crystal & symmetry & case & functional & remark & highest Γ-point phonon frequency [cm^-1] \\
\hline
TiAl & P$\bar{6}$m2, hexagonal & -1% equibiaxial strain in (0001) & MACE-MPA-0 (machine-learned potential) & without LO-TO splitting & 220 \\
VTaNb2N4 & R-3m & - & MACE-MPA-0 (machine-learned potential) & without LO-TO splitting & 513 \\
CsSr$_{4}$ & R$\bar{3}$m, rhombohedral & - & rev-vdW-DF2 & without LO-TO splitting & 92 \\
Ga2InBAs4 & Pm & - & GFN1-xTB (tight binding) & without LO-TO splitting & 566 \\
KGdSeTe & R3m, rhombohedral & - & MACE-MPA-0+D3(BJ) (machine-learned potential) & without LO-TO splitting & 156 \\
C11b CuZr$_{2}$ & - & - & PBE & without LO-TO splitting & 209 \\
HfPtS$_{2}$Se$_{2}$ & Pm, monoclinic & uniaxial strain ∥ [010]: -1% & PBE+D3(BJ) & without LO-TO splitting & 330 \\
Ti$_{4}$Fe$_{2}$O & C2/m, monoclinic & - & PET-OMAD-S (machine-learned potential) & without LO-TO splitting & 620 \\